1. stillwellite-type lead borophosphate: HSE06+BSE 50th-percentile optical transition energy 8.617 eV
2. silver copper sulfide (AgCuS) in No. 46: rev-vdW-DF2 50th-percentile optical transition energy 3.327 eV
3. S1 Se1 Si1 in No. 14, -1% uniaxial strain along [001]: r²SCAN+D3(BJ) 50th-percentile optical transition energy 6.848 eV, ΔE vs. the undeformed cell 0.418 meV per atom, uniaxial stress σ (positive in tension) -0.499 GPa
4. Ga2 S2 Se1 Te1 Zn1 in No. 1, +1.6% uniaxial strain along [001]: SCAN 50th-percentile optical transition energy 5.395 eV
5. K1 O8 S2 Sc1 in No. 12, on the lattice of ScAgS2O8: PBEsol 50th-percentile optical transition energy 11.08 eV
6. chalcopyrite CdGeP2 in I-42d, +1.6% biaxial strain in the (110) plane: HLE17 50th-percentile optical transition energy 4.101 eV
7. Cd4 Hf3 O12 Sn1 in No. 2, +1.5% uniaxial strain along [001]: r2SCAN 50th-percentile optical transition energy 8.415 eV, ΔE vs. the undeformed cell 2.110 meV per atom, uniaxial stress σ (positive in tension) 3.805 GPa
8. β-copper gallium oxide, -2.4% uniaxial strain along [001], other dimensions held: mBEEF 50th-percentile optical transition energy 4.262 eV